Calculated properties

bixbyite In2O3 (Ia-3), Se on O's site, net spin 0 μB at charge +6 and 1 μB at charge +5 by r2SCAN (remark: it has rearranged away from the named sites; one charge is never the lowest (negative U); an unsure charge correction) -> ΔQ (+6/+5) 7.32 amu^½ Å, maximum displacement of any atom between the q = +6 and q = +5 geometries 1.26 angstrom
HfO2 (Pca21), N on O's site, on the O site with 4 Hf neighbours at a mean 2.18 Å, net spin 1 μB at charge 0 and 0 μB at charge -1, in a metastable form at charge 0 by HISS (remark: such values missed their lab check) -> vertical PL energy, conduction band electron captured by the defect at q = 0 3.34 eV, optical ionization energy (vertical) for electron detrapping from charge -1 6.05 eV, vertical transition energy for radiative hole capture, initial charge state -1 0.92 eV, Franck-Condon photoionization energy for hole release from charge 0 3.63 eV
copper dialuminide (I4/mcm, tetragonal), freestanding 1.1 nm (100) film, ordered hydrogen adsorption at 3.5 atoms/nm² on the upper face of a slab of 11 atomic planes, each side ending in Al initially 1.09 Å from the Al plane beneath, conduction along [001] at 300 K, decomposed by atomic-sphere weights by r2SCAN (remark: partly reconstructed from the ideal cut) -> G_ads/G_total (ballistic, adsorbed H) 0.4 %, layer-resolved ballistic conductance fraction (layer 1 from the top, Al plane) 6.1 %, layer-resolved ballistic conductance fraction (layer 2 from the top, Al plane) 6.4 %, layer-resolved ballistic conductance fraction (layer 3 from the top, Cu plane) 15.0 %, layer-resolved ballistic conductance fraction (layer 4 from the top, Al plane) 5.3 %, layer-resolved ballistic conductance fraction (layer 5 from the top, Al plane) 6.3 %
antiferrodistortive strontium titanate, copper on the titanium site, net spin moment: 1 μB for charge +2, 0 μB for charge +1 by HISS (remark: depends on the cell's size; may include a distortion of the host itself) -> ΔQ (+2/+1) 4.43 amu^½ Å, maximum displacement of any atom between the q = +2 and q = +1 geometries 0.31 angstrom
one additional Cl atom incorporated in an amorphous Ru80P20 matrix, over-barrier hopping only, averaged over simulation cells by r²SCAN + harmonic transition-state theory (remark: not checked against measurements; a most stable site has a host atom moved to another place, and a lower one may have been missed; mostly host atoms move at a saddle, so the prefactor is poor; a site's energy may be too low, if the glass itself settled; for H in metallic glasses such barriers are mostly above the measured ones; a learned potential made the glass; may be off by several orders of magnitude) -> log10 of the diffusion coefficient in m²/s at 25 °C -47.1, log10 of the diffusion coefficient in m²/s at 100 °C -39.0, log10 of the diffusion coefficient in m²/s at 400 °C -24.8
Si dangling bond (two Si and one O back bonds) near the interface of La-doped HfO2/SiO2/Si(001), 0.5 Å into the Si from interface 1, the upper (001) face of Si against SiO2, total charge 0, reaction: Si-H → bare Si + H in a nearby bond by HISS + transition-state theory with a kT/h prefactor (remark: one path at one site in one model; the same calculation in HSE06 missed its lab check) -> base-10 logarithm of the zero-point-corrected forward rate in s⁻¹ at 125 °C -26.8, base-10 logarithm of the zero-point-corrected forward rate in s⁻¹ at 400 °C -10.3, decadic logarithm of the ZPVE-corrected rate constant of the reverse reaction in s⁻¹ at 125 °C 4.7, decadic logarithm of the ZPVE-corrected rate constant of the reverse reaction in s⁻¹ at 400 °C 8.3
wurtzite zinc oxide, arsenic on the oxygen site, net spin moment: 1 μB for charge 0, 0 μB for charge -1 by DD-r²SCAN -> ΔQ (0/-1) 2.39 amu^½ Å, maximum displacement of any atom between the q = 0 and q = -1 geometries 0.11 angstrom
α-Al2O3 (R-3c), C on O's site next to La on Al's site, charge +1, spin 1/2, about C1 symmetry, nucleus: La with 9 O at 2.16 to 2.99 Å and 1 C at 2.38 Å, part of the defect, 2.38 Å from the atom with the most spin by DD-PBE0 on HSE06 geometries (remark: this charge is never the stable one) -> integrated spin magnetization in the atom's Voronoi volume 0.011 electrons
amorphous In-Ga-Zn-O (In:Ga:Zn = 10:1:1), O atom (of a hydroxyl; neighbours In at 2.08 Å (which has 3 O), In at 2.21 Å (6 O), In at 2.43 Å (5 O); H at 1.017 Å; 1.02 Å from the defect) at interstitial H (charge -1; as a hydroxyl; nearest metals In at 2.6 Å, In at 2.6 Å, In at 2.7 Å, In at 2.8 Å and In at 3.1 Å) by LAK on r²SCAN geometries (remark: such values missed their lab check; a learned potential made the glass; it may ionize in a larger cell; metals trap two of the electrons, and in HSE06 such forms are almost never as stable as charge +1) -> ¹⁷O NMR quadrupolar coupling parameter C_Q -4.21 MHz, asymmetry parameter η of the electric field gradient tensor 0.33
polar orthorhombic HfO2 whose cation sites are 12.5% Al and 6.25% Si, with 3.12% of the O sites vacant to compensate, stress-free, one Hf26Al4Si2O62 SQS, most favourable unconstrained ferroelectric reversal path identified in a cell of 32 f.u. by r²SCAN+rVV10 (remark: the saddle is unconfirmed) -> transition-state cell volume normalized per cation site 32.92 Å^3, computed band gap Eg (at the transition state) 4.08 eV
hydrogen at an interstitial site near the junction of orthorhombic-phase Hf0.5Zr0.5O2(100) and amorphous Al2O3, z = 2.1 Å into a-Al2O3 (z = 0 at interface 2), nearest bonded atoms 1 O at q = +1 and 1 Al at q = -1 by HSE06 (remark: one site in one model; a metastable level; this method missed its lab check; includes rebonding) -> vertical 0 → -1 transition level above the valence band maximum of orthorhombic Hf0.5Zr0.5O2 4.23 eV, E(q = -1, geometry of q = 0) − E(q = -1, relaxed geometry) 2.07 eV, vertical -1 → 0 transition level above the valence band maximum of orthorhombic Hf0.5Zr0.5O2 0.53 eV, E(q = 0, geometry of q = -1) − E(q = 0, relaxed geometry) 1.63 eV, ΔQ (0/-1) 2.7 amu^½ Å
Mo3Al (Pm-3n, cubic), Cr3Si prototype, [100] tensile loading, all other stresses zero by r2SCAN (remark: past the first instability in r2SCAN) -> volume change at 35% tensile strain 22.1 %
the reaction SiI3OH* → SiI3* + OH* on Si-terminated hexagonal MoSi2(10-11) by harmonic transition-state theory on rev-vdW-DF2 (remark: this method missed its lab check on barriers; the surface itself rearranges; an adsorbate has partly split) -> log₁₀(k_−1/s⁻¹), reverse step, per site with θ = 1 for each reacting adsorbate, T = 300 °C -4.3
zinc-blende Ge0.5Si0.5 (F-43m, cubic), rhodium on the silicon site, ordered host, 1×10²⁰ defects per cm³ in charge state 0, spin 2S = 1 by r²SCAN + T-matrix and Boltzmann transport (remark: this method missed its lab check; leaves out scattering by the defect's spin or reorientation; rough, as its electronic state depends on the k-points; the real, disordered material conducts heat much less well) -> phonon thermal conductivity at 300 K with the defect's mass mismatch but unchanged force constants 65.8 W m-1 K-1, κ_lat at 300 K with the defect modeled as a pure force-constant perturbation 31.1 W m-1 K-1
amorphous InGaZnO4 (cooled at 270 K/ps), H atom (neighbours Zn at 1.70 Å (which has 3 O), Zn at 1.73 Å (3 O), Zn at 2.21 Å (4 O); nearest O at 2.60 and 2.62 Å) at an O vacancy holding one H (charge -1; as H on metal; the missing O was bonded to 1 In, 1 Ga and 2 Zn; nearest metals Ga at 1.7 Å, Zn at 1.9 Å, In at 2.1 Å, Zn at 2.2 Å and Zn at 3.4 Å) by HSE06 on r²SCAN geometries (remark: such values missed their lab check, which had only other elements; a learned potential made the glass; metals trap two of the electrons, and in HSE06 such forms are almost never as stable as charge +1) -> quadrupolar coupling C_Q(²H) 0.065 MHz, asymmetry parameter η of the electric field gradient tensor 0.06
tantalum carbide (Fm-3m, cubic), interstitial niobium diffusion by r2SCAN -> Q_Bader(Nb), lowest-energy state 0.99 e, μ(Nb) in the lowest-energy state 0 μ_B, relaxation volume in the lowest-energy state 28.5 Å^3, shortest Nb-C distance in the lowest-energy state 2.02 angstrom, shortest Nb-Ta distance in the lowest-energy state 2.25 angstrom
(10-10) surface of LaCl3, reaction La(THF)2* + 3 Cl* → La vacancy + LaCl3(THF)2(g) at a top La atom (originally bonded to 8 Cl), 1.96 nm² surface cell by RPBE//r²SCAN+rVV10 (remark: not checked against measurements; a state may be metastable) -> energy to desorb the etch product 0.70 eV
Ge(110), with one H on each top Ge atom, after replacing 2.2 H per nm² by Br, 1.36 nm² cell by r²SCAN+rVV10 (remark: from a provisional projection) -> mean Br-Ge ICOHP for added Br bonded to 1 Ge -5.27 eV, ICOBI bond index of the Br–Ge bonds, averaged over added Br with Ge coordination number 1 0.85
bare Mo(110) surface, C atom (bonded to 2 H and 2 C; C-C 1.52 to 1.53 Å) of intact adsorbed BuPO3H2, surface concentration Γ = 0.65 nm⁻² by r²SCAN ΔSCF on r²SCAN+rVV10 geometries (remark: not checked against measurements) -> core-level C 1s binding-energy shift (relative to C bonded to 2 H and 2 C in gaseous BuPO3H2, 1.52 and 1.52 Å from its heavy neighbours, after adding the adsorbate-free surface's work function) -1.13 eV, initial-state part of the C 1s shift (relative to C bonded to 2 H and 2 C in gaseous BuPO3H2, 1.52 and 1.52 Å from its heavy neighbours, after adding the adsorbate-free surface's work function) 0.97 eV, final-state (screening) part of the C 1s shift (relative to C bonded to 2 H and 2 C in gaseous BuPO3H2, 1.52 and 1.52 Å from its heavy neighbours, after adding the adsorbate-free surface's work function) -2.10 eV
w-aluminum nitride, germanium on the aluminum site adjacent to boron on the aluminum site, charge 0, spin 1/2, about C1 symmetry, nucleus: Al with 4 N at 1.88 to 1.89 Å, 3.18 Å from the atom with the most spin by PBEsol on HSE06 geometries (remark: this charge is never the stable one) -> ²⁷Al nuclear quadrupole coupling constant (NQCC) 1.50 MHz, integrated spin magnetization in the atom's Voronoi volume 0.010 electrons
conversion 2 CdBr2 (solid) → Cd2Br4 (gas), layered form in space group P63mc, primitive cell containing 2 formula units by PBE0-D4//rev-vdW-DF2 (remark: the same calculation in rev-vdW-DF2 missed its lab check on differences between like compounds) -> static-lattice sublimation energy 253.7 kJ/mol, sublimation enthalpy ΔH_sub at 298 K 248.9 kJ/mol
amorphous In-Ga-Zn oxide (In:Ga:Zn = 1:3:6), O atom (bonded to 1 Ga and 3 Zn at 1.89 to 2.12 Å), defect-free, quenched sample 8 by r2SCAN (remark: such values missed their lab check; a learned potential made the glass; the sign means little, as η is near 1) -> ¹⁷O NMR quadrupolar coupling parameter C_Q 3.54 MHz, asymmetry parameter η of the electric field gradient tensor 0.90
short-circuited metal-ferroelectric-metal capacitor of P4mm PbTiO3(001) with SrO-terminated SrRuO3(001) as the metal, 17 cation planes thick, ending in TiO2, cubic perovskite SrRuO3 strained to fit the film, abrupt single-domain model, with Nb in place of all the outermost cations at its top interface, polarized away from the top interface, reached by spontaneous reversal from the opposite polarity by HSE06 band edges on the r²SCAN+rVV10 line-up (remark: this method missed its lab check; sensitive to the k-mesh; carriers spilled into the film in r2SCAN+rVV10, so barriers and fields reflect a pinned band edge, not the interface; electrons in the film probably pin an interface's barrier) -> EC − EF at the interface that the polarisation points away from 0.77 eV, n-type SBH (polarization into the interface) 0.16 eV, p-type Schottky barrier with polarisation pointing away from the interface 2.13 eV, hole Schottky barrier height with polarization pointing toward the interface 2.75 eV
amorphous In-Ga-Zn-O (In:Ga:Zn = 2:3:1), hydroxyl's O at interstitial H (charge -1; with two electrons trapped on metals) by r²SCAN ΔSCF (remark: a learned potential made the glass; without the cell's charged background, about 0.2 eV higher per unit of positive charge; some sites may ionize in a larger cell; some sites aren't minima in HSE06; some sites include a lasting rearrangement of the glass; most sites are probably less stable than at charge +1) -> mean O 1s binding energy of the 3 sites bound to 3 In minus that of all O atoms in the defect-free film 0.84 eV, mean core-level binding-energy shift ΔEB of O 1s (7 sites bonded to 1 In and 1 Ga, zero at the O average of the defect-free film) 0.64 eV, mean core-level binding-energy shift ΔEB of O 1s (3 sites bonded to 1 In and 1 Zn, zero at the O average of the defect-free film) 0.63 eV